Crystal, Space group, System, Theory, Result
pentatitanium trisilicide, "P6₃/mcm, #193", interstitial chromium atom (Crᵢ), RPBE on r2SCAN geometries, local magnetic moment on Cr 1.62 μB
vanadium aluminum carbide, "P6₃/mmc, #194", Crᵢ diffusion, PBEsol on r2SCAN geometries, local magnetic moment on Cr in the transition state 0 μB